First-principles data

Crystal; Space group; Case; Functional; Remark; Result
monoclinic HfO2; P21/c; Ba on Hf's site next to a vacancy of O, charge -1, spin 1/2, on the O site with 3 Hf at a mean 2.08 Å, about C1 symmetry, nucleus: Ba with 8 O at 2.38 to 3.37 Å, part of the defect, 3.54 Å from the atom with the most spin; hybrid DFT (HSE06); the isotropic part lacks core polarization; "principal ¹³⁷Ba hyperfine value (smallest in size) 403 MHz; principal ¹³⁷Ba hyperfine value (middle in size) 406 MHz; principal ¹³⁷Ba hyperfine value (largest in size) 544 MHz"
a 4-atom Ru cluster on monolayer MoTe2; -; lowest flat-lying form; r2SCAN+rVV10; the flat form isn't level; "minimum Ru-Ru interatomic distance in the cluster 2.35 Å; shortest distance to a surface Te atom 2.49 Å; cluster net charge from Bader analysis -0.45 e; Hirshfeld net spin population N↑ − N↓ of the cluster 3.3 Bohr magnetons; cluster adhesion energy referenced to the unrelaxed gas-phase cluster in its supported shape (positive means bound) 7.04 eV"
non-crystalline GeSe2; -; one CO molecule, at the bottleneck in one periodic cell, closest contact 3.06 Å between O of the gas and Se of the glass, opening centred 2.36 Å from the nearest atom of the undisturbed structure; r2SCAN on r2SCAN+rVV10 geometries; "not checked against measurements; a learned potential made the glass; one of the path's saddles is unconfirmed, so the barrier may be too low"; "gas permeation barrier, taken as the maximum insertion energy along the easiest path through the glass with respect to the free gas 0.74 eV; energy barrier for diffusion along the easiest path through the glass (highest point minus lowest-energy site) 0.83 eV"
rock salt Al0.67Sc0.33N with As on 4.17% of the anion sites; -; zero pressure, one Al32Sc16N46As2 SQS; DFT-LDA; not checked against measurements; cell parameter a 4.243 Å
an N vacancy with added 2 H near the interface of Si3N4 on Si(001); -; 3.7 Å into the amorphous Si3N4 from interface 1; DFT (r2SCAN); "one site in one model; one charge is only metastable; the glass itself may hold the carrier; the passivant doesn't stay bonded at the defect; the defect moves or rebonds away from this site; the same calculation in HSE06 missed its lab check"; energy of the +3/+1 charge transition level above the valence-band maximum of silicon -0.75 eV
CH3CHCH adsorbate on Ni2Al3(10-11), Al-terminated; -; -; rev-vdW-DF2; -; "nearest-neighbour C_ads–Al_surf distance 2.00 Å; longest C-H bond length in the adsorbate 1.11 Å; C–C bond distance in the adsorbate 1.53 Å"
amorphous Ga-Zn mixed oxide with a molar Ga-to-Zn ratio of 1:1; -; "Ga atom (neighbours O at 1.82, 1.86 and 1.95 Å; H at 1.59 Å; nearest metal Zn at 2.95 Å; 1.59 Å from the defect) at an O vacancy holding one H (charge -1; as H on metal; the missing O was bonded to 2 Ga and 1 Zn; nearest metals Ga at 1.9 Å, Zn at 2.1 Å, Ga at 2.6 Å, Zn at 3.0 Å and Zn at 3.1 Å)"; r2SCAN ΔSCF; "not checked against measurements; a learned potential made the glass; metals trap two of the electrons; without the cell's charged background, about 0.2 eV higher per unit of positive charge"; XPS chemical shift ΔE_b of the Ga 2p level relative to its mean in the defect-free film -0.15 eV
the reactant complex of the gas-phase ligand exchange ZnCl2 + SiH(CH3)3 → ZnHCl + SiCl(CH3)3; -; singlet; PBE0-D3(BJ)//ωB97X-D3(BJ); not checked against measurements; enthalpy change from the free reactants at 298 K -38.2 kJ/mol